DFT results

compound & case & theory & remark & result \\
\hline
amorphous SiO2 with 4.1 OH per nm² & reaction Ru(tmm)(CO)3 → Ru(tmm)(CO)2* + CO (Ru(tmm)(CO)3 = tricarbonyl(trimethylenemethane)ruthenium) at a full inhibitor layer of trimethoxy(phenyl)silane (bound by SiPh(OMe)3 + H* → SiC8H11O2* + CH4O; 2.1 per nm²), less one molecule per cell,, 1.45 nm² cell & ωB97M-V//r2SCAN+rVV10 & not checked against measurements; one patch of a glass that a learned potential made; the reference layer relaxed to a lower form; the slab has a lower form & reaction energy before product desorption, relative to the separated reactants 0.37 eV; ΔE$_{r}$ for non-interacting reactants going to non-interacting products 0.50 eV \\
a-Si$_{3}$N$_{4}$ slab terminated by NH$_{2}$ (4.3 nm⁻²) and NH (4.3 nm⁻²) & reaction Ru(tmm)(CO)3 → Ru(tmm)(CO)2* + CO (Ru(tmm)(CO)3 = tricarbonyl(trimethylenemethane)ruthenium) at a full inhibitor layer of hexafluoroacetylacetone (enol) (bound by Hhfac + NH2* → C5HO2F6* + NH3; 1.7 per nm²), supercell area of 1.16 nm² & optB88-vdW//r2SCAN+rVV10 & not checked against measurements; its edge-sharing tetrahedra may be unusually reactive; one patch of a glass that a learned potential made; the slab has a lower form & reaction energy before product desorption, relative to the separated reactants 1.47 eV; ΔE$_{r}$ for non-interacting reactants going to non-interacting products 1.15 eV \\
clean Mo(110) & reaction C4H10O3P* + H2O → BuPO3H2 + OH* at a full inhibitor layer of butylphosphonic acid (bound by BuPO3H2 → PC4H10O3* + ½ H2; 5.9 per nm²), supercell area of 1.54 nm² & optB88-vdW//r2SCAN+rVV10 & r2SCAN+rVV10 missed its lab check on layers' densities and losses & reaction energy before product desorption, relative to the separated reactants 0.56 eV; ΔE$_{r}$ for non-interacting reactants going to non-interacting products 0.74 eV; ΔE$_{rxn}$ (separated reactants → separated products, surface annealed) 0.40 eV; energy required to desorb the gaseous product 0.18 eV \\
clean Ru(0001) & reaction WCl5 → WCl3* + Cl* + Cl* (in which further bonds part too), supercell area of 1.01 nm² & r2SCAN+rVV10 & not checked against measurements; other bonds change too & reaction energy before product desorption, relative to the separated reactants -6.03 eV \\
CH$_{3}$N(CH$_{3}$)CHCH$_{2}$(ads) → CH$_{3}$N(CH$_{3}$)CCH$_{2}$(ads) + H(ads) on NiAl(110) with mixed Al/Ni termination & - & r2SCAN+rVV10//rev-vdW-DF2 & not checked against measurements & ΔE$_{r}$ (each adsorbed species calculated separately) -0.05 eV \\
C–B bond scission in BC* to give C* and B* on Si-terminated CoSi$_{2}$(111) & - & optB88-vdW//rev-vdW-DF2 & not checked against measurements; the surface itself rearranges & ΔE$_{r}$ (each adsorbed species calculated separately) 1.17 eV \\
dissociation of adsorbed CH$_{2}$NH into adsorbed CH$_{2}$N and H on Ir(111) & - & optB88-vdW//rev-vdW-DF2 & not checked against measurements & ΔE$_{r}$ (each adsorbed species calculated separately) 0.04 eV \\
the reaction PtF6* → PtF5* + F* on Si-terminated PtSi(011) (axes b < a < c) & - & rev-vdW-DF2 & this method puts whole depositions too far uphill & ΔE$_{r}$ (each adsorbed species calculated separately) -2.50 eV \\